First-principles data

Task: estimate the the study of a defect (r2SCAN+rVV10, against HSE06's band edges) result for interstitial H in SrSCl (space group Immm).
Answer: defect's formation energy in mid-gap, under the growth that favours it 1.74 eV

Q: What does the study of a defect (r2SCAN, against HSE06's band edges) give for interstitial C in Cd2GeAs4 (space group Pnma)?
A: The defect's formation energy in mid-gap, under the growth that favours it is 4.12 eV and the interstitial's formation energy in mid-gap, from its element is 4.12 eV.

Task: estimate the the study of a defect (r2SCAN, against HSE06's band edges) result for interstitial S in ordered Hg0.75Cd0.25Se (space group Pmn21).
Answer: defect's formation energy in mid-gap, under the growth that favours it 0.66 eV and interstitial's formation energy in mid-gap, from its element 0.57 eV

Task: estimate the the study of a defect (r2SCAN+rVV10, against HSE06's band edges) result for interstitial N in HgIn4As4Se (space group R3m).
Answer: defect's formation energy in mid-gap, under the growth that favours it 3.61 eV and interstitial's formation energy in mid-gap, from its element 2.58 eV